tetragonal Sc5IrGa2 intermetallic (I4/mmm) was studied in r²SCAN+SOC, where its N(E) within ~0.2 eV of EF equals 0.775 states/eV per atom.
monoclinic lutetium tungsten carbide Lu2W2C3 (C2/m) was studied in r²SCAN, where its N(E) within ~0.2 eV of EF equals 0.283 states/eV per atom.
hexagonal ZrSn2 intermetallic (P6422) was studied in HSE06, where its N(E) within ~0.2 eV of EF equals 0.338 states/eV per atom.
rock-salt HgSe (Fm-3m) (started as I4/mmm) was studied in optB88-vdW, where its N(E) within ~0.2 eV of EF equals 0.581 states/eV per atom, its average vF equals 5.777 10⁵ m/s and its energy relative to the rock-salt phase equals 0.00 meV atom⁻¹.